DFT results

crystal	symmetry	method	bulk modulus [GPa]	experiment
Cu2Be	Fd-3m, No. 227	DFT (r2SCAN)	147	-
spinel CuNi2S4	-	DFT (r2SCAN)	111	-
Li6Mn2ON2S	Pc, No. 7	DFT (r2SCAN)	56	-
Pb4S3F2	R-3m, No. 166	r²SCAN+rVV10	60	-
Mo2Re2H3	Pbam, No. 55	DFT (r2SCAN)	319	-
NiB2O4	C2/c, No. 15	r²SCAN+U	211	-
TiFeAl	P-3m1, No. 164	DFT (r2SCAN)	127	-
La2FeVO6	P2_1/c, No. 14	r²SCAN+U	173	-
ZnAl2Se4	P-42c, No. 112	DFT (r2SCAN)	16	ZnAl2Se4 (defect chalcopyrite, I-4): bulk modulus 43.7 GPa (second-order Birch-Murnaghan fit, high-pressure X-ray diffraction)
ZrCoRh2	P4/mmm, No. 123	DFT (r2SCAN)	198	-
Cu3CdMnAsO6	C2, No. 5	r²SCAN+U	133	-
Y4MoFe7Si8	C2, No. 5	DFT (r2SCAN)	128	-